Simulation summary

Within HSE06, the Sc<sub>Hf</sub>–Y<sub>Hf</sub> complex in m-hafnium(IV) oxide (charge -1, spin 1/2, about C1 symmetry, nucleus: Hf with 7 O at 2.03 to 2.22 Å, 2.22 Å from the atom with the most spin) (remark: this charge is never the stable one) is found to have a net spin within the atom's Voronoi cell of -0.011 electrons, a p-orbital spin population in the atom's PAW sphere of -0.001 electrons and a d contribution to the site's PAW-sphere spin magnetisation of -0.011 electrons.

Within HSE06, the Zn<sub>Si</sub>–Co<sub>i</sub> complex in diamond cubic elemental silicon [Fd-3m] (charge 0, spin 1/2, about Cs symmetry, nucleus: Si with 4 Si at 2.36 to 2.39 Å and 1 Co at 2.84 Å, 2.84 Å from the atom with the most spin) (remark: the ground state is unsure; may be spin-contaminated) is found to have a net spin within the atom's Voronoi cell of -0.004 electrons, an integrated s spin density inside the atomic PAW sphere of 0.002 electrons, a p-orbital spin population in the atom's PAW sphere of -0.004 electrons and a d contribution to the site's PAW-sphere spin magnetisation of 0.002 electrons.

Within PBEsol on HSE06 geometries, the W<sub>Hf</sub>–Y<sub>Zr</sub> complex in ordered Hf<sub>0.5</sub>Zr<sub>0.5</sub>O<sub>2</sub> [Pc] (polar orthorhombic phase, Hf and Zr in alternate (001) planes, charge -1, spin 1, about C1 symmetry, nucleus: Hf with 7 O at 2.03 to 2.26 Å, 3.48 Å from the atom with the most spin) is found to have a net spin within the atom's Voronoi cell of 0.005 electrons.